Simulation summary

H_i near the Si₃N₄/GaN interface, both polar faces of GaN, 4.7 Å into the amorphous Si3N4 from interface 2, the N face, (000-1), of GaN against Si3N4, bonded to 1 N at charge +1, bonded to 1 Si at charge -1 by HISS (remark: one site in one model; shallow levels aren't counted) -> lowest-energy charge state with the Fermi level at the GaN valence band edge 1 e, stable charge state for the Fermi level at the GaN conduction band minimum -1 e